Simulation summary

According to DFT-PBEsol, rhombohedral NaMgCl$_{3}$ (sodium magnesium chloride) in R$\bar{3}$ has an energy of formation of -1.90 eV per atom.